{"compound": "Pd8GaAl2", "space_group": "C2/m", "method": "DFT-r2SCAN", "theoretical energy band gap [eV]": 0.0}